Simulation summary

NiAl in Pm-3m, under a constant hydrostatic pressure of 4 GPa, in shear on (110) along [001], other stresses relaxed, stress and strain counted from the hydrostatic state by r²SCAN (remark: past the first instability in r2SCAN) → lowest phonon frequency (over a small supercell's wavevectors without the translations, negative if imaginary, at 21% shear strain) -1.66 THz
CdS in F-43m, in tension along [111], other stresses relaxed by r²SCAN → lowest phonon frequency (over a small supercell's wavevectors without the translations, negative if imaginary, at 15% tensile strain) 1.16 THz